## Sn2CaK2S4 (C2/m, #12), +1.2% biaxial strain in the (100) plane
WC results
calculated band gap: 1.01 eV

## Al2ScInSb4 (I-4, #82)
HISS results
calculated band gap: 1.75 eV

## TlCl2Br (Cm, #8)
r²SCAN results
calculated band gap: 2.29 eV

## YSeF (P-6m2, #187)
DD-RSH-CAM results
calculated band gap: 2.69 eV

## Ra2Be4As3P (Amm2)
HSE06 results
calculated band gap: 0.87 eV

## Pb2SrBaBr8 (P-1, #2)
vdW-DF2 results
calculated band gap: 2.82 eV

## AlGaY2N4 (P3m1, #156)
HSE06 results
calculated band gap: 2.57 eV

## Cd5SSe3Te (R3m), +1.2% uniaxial strain along [11-20]
HSE06 results
calculated band gap: 0.77 eV

## Mg3HgTe4 (P-43m), -1.5% uniaxial strain along [001]
DD-RSH-CAM results
calculated band gap: 2.29 eV

## Zn4Se2STe (I-42m, #121)
HSE06 results
calculated band gap: 2.41 eV

## AlSc3N4 (Pm-3m, #221)
WC results
calculated band gap: 0.34 eV

## CuW (P-1, #2)
r2SCAN+SOC results
calculated band gap: 0.00 eV